compound & symmetry & system & theory & mean outward shift of the defect site's first shell of neighbours [Å] & largest shift of a host atom [Å] \\
\hline
Pb7S3Se3Te & Cm & neutral Te-on-Pb antisite defect (Te_Pb) (site 3 of 7), simulation box of 42 atoms & DFT-HSE06 & 0.006 & 0.448 \\
Hf2RuGe2 & P4/mbm & neutral Hf-on-Ru antisite defect (Hf_Ru), simulation box of 30 atoms & DFT-r2SCAN & 0.073 & 0.240 \\
In5Ga2Te5Se2 & P1 & neutral In vacancy defect (Vac_In) (site 2 of 5), simulation box of 42 atoms & DFT-PBEsol & -0.039 & 0.176 \\
La2InGe & Amm2 & neutral In-on-La antisite defect (In_La) (next to 3 Ge and 4 In), simulation box of 28 atoms & DFT-r2SCAN & 0.005 & 0.227 \\
Na2AgPbCl6 & R3 & neutral Ag-on-Na antisite defect (Ag_Na) (site 2 of 2), simulation box of 30 atoms & DFT-r2SCAN & -0.053 & 0.079 \\
Ti2RhPtCu2Al2 & P-4m2 & neutral Al-on-Cu antisite defect (Al_Cu) (site 2 of 2), simulation box of 32 atoms & DFT-r2SCAN & 0.060 & 0.069 \\
TiCu9In2 & C2/m & neutral In vacancy defect (Vac_In), simulation box of 36 atoms & DFT-r2SCAN & -0.013 & 0.381 \\
HfTa3Si2 & Fmm2 & neutral Hf vacancy defect (Vac_Hf), simulation box of 36 atoms & DFT-r2SCAN & -0.030 & 0.202 \\
WPO4F & C2/c & neutral F vacancy, 28-atom cell & DFT-r2SCAN & -0.707 & 0.713 \\
LaAuN & P4/nmm & neutral N vacancy defect (Vac_N), simulation box of 24 atoms & DFT-r2SCAN & 0.057 & 0.265 \\
La8Si5As & I-4 & neutral Si vacancy defect (Vac_Si) (site 1 of 2), simulation box of 28 atoms & DFT-r2SCAN & 0.075 & 0.136 \\
Sr2PtH4 & I4/mmm & neutral Pt vacancy, 35-atom cell & DFT-r2SCAN & -0.081 & 0.081 \\
Sc5BiSe4 & Immm & neutral Sc vacancy defect (Vac_Sc) (site 3 of 3), simulation box of 30 atoms & DFT-r2SCAN & 0.027 & 0.066 \\
TiRh5As & P4/mmm & neutral Rh-on-Ti antisite defect (Rh_Ti), simulation box of 28 atoms & DFT-r2SCAN & -0.015 & 0.026 \\
HfNb2VN4 & P3m1 & neutral Nb-on-vanadium antisite defect (Nb_V), simulation box of 32 atoms & DFT-r2SCAN & 0.038 & 0.041 \\
V12MnAl3 & Pmmm & neutral vanadium vacancy defect (Va_V) (site 1 of 5), simulation box of 32 atoms & DFT-r2SCAN & -0.019 & 0.248 \\
Sr6PdNi & P-31c & neutral Ni-on-Pd antisite defect (Ni_Pd), simulation box of 32 atoms & DFT-PBEsol & -0.060 & 0.061 \\
NbSnS2Se2 & P-3m1 & neutral Se vacancy defect (Vac_Se), simulation box of 24 atoms & r2SCAN+D3(BJ) & 0.382 & 0.432 \\
Be2Zn3SSe4 & I-4m2 & neutral Zn-on-S antisite defect (Zn_S), simulation box of 50 atoms & DFT-HSE06 & 0.235 & 0.274 \\
H3CuZnO3Cl & P21/m & neutral O vacancy (site 1 of 2), 36-atom cell & DFT-r2SCAN & -1.165 & 1.316 \\
MgHg4SeTe4 & Imm2 & neutral Se-on-Hg antisite defect (Se_Hg) (site 1 of 4), simulation box of 30 atoms & DFT-r2SCAN & 0.019 & 0.639 \\
K3Nb2BiO9 & P-3m1 & neutral K vacancy defect (Vac_K) (site 1 of 2), simulation box of 30 atoms & DFT-r2SCAN & 0.020 & 0.057 \\
Be2SeTe & P-4m2 & neutral Se vacancy defect (Vac_Se), simulation box of 32 atoms & DFT-r2SCAN & -0.045 & 0.077 \\
LaPtAlSi2 & I4mm & neutral Al-on-La antisite defect (Al_La), simulation box of 45 atoms & DFT-r2SCAN & -0.023 & 0.217 \\
LaSc3Al8 & P3m1 & neutral Al vacancy defect (Vac_Al) (next to 6 Al, 2 La and 4 Sc), simulation box of 36 atoms & DFT-r2SCAN & -0.005 & 0.134 \\
Hf3Zr3TaN8 & R-3m & neutral Hf vacancy defect (Vac_Hf), simulation box of 30 atoms & DFT-r2SCAN & 0.119 & 0.136 \\
Ba2GeTe5 & Cm & neutral Te vacancy defect (Vac_Te) (site 2 of 4), simulation box of 32 atoms & DFT-PBEsol & -1.251 & 2.267 \\
In4GaP5 & I-4 & neutral P-on-In antisite defect (P_In), simulation box of 30 atoms & DFT-r2SCAN & -0.094 & 0.210 \\
Pt2Pd3 & I4/mmm & neutral Pt vacancy defect (Vac_Pt), simulation box of 25 atoms & DFT-r2SCAN & -0.040 & 0.067 \\
AlSbSe4 & C2/m & neutral Sb-on-Se antisite (next to 1 Al and 2 Sb), 36-atom cell & rVV10 & 0.287 & 1.100 \\
USiS & P4/nmm & neutral S vacancy, 24-atom cell & DFT-PBEsol & -0.013 & 0.046 \\
Pb8S5SeTe2 & P2/m & neutral Pb vacancy defect (Vac_Pb) (next to 3 S, 2 Se and 1 Te), simulation box of 32 atoms & DFT-r2SCAN & 0.061 & 0.336 \\